First-principles data

The Y-Ti pair (Y_{Hf}–Ti_{Hf}) in hafnium zirconate [#7] (polar orthorhombic phase, Hf and Zr in alternate (001) planes, charge 0, spin 1/2, about C1 symmetry, nucleus: Zr with 7 O at 2.03 to 2.25 Å, 3.18 Å from the atom with the most spin) was studied in r2SCAN on HSE06 geometries (remark: not checked against measurements; a lower, rearranged state exists), where its ⁹¹Zr nuclear quadrupole coupling constant (NQCC) equals -31.2 MHz.
F on O's site next to interstitial F in monoclinic ZrO2 [P21/c] (charge +1, spin 1/2, on the O site with 3 Zr at a mean 2.09 Å, about C1 symmetry, nucleus: Zr with 7 O at 2.06 to 2.27 Å, 2.16 Å from the atom with the most spin) was studied in DD-PBE0 on HSE06 geometries, where its ⁹¹Zr nuclear quadrupole coupling constant (NQCC) equals 17.8 MHz and its atomic spin population (Voronoi partitioning) equals -0.015 electrons.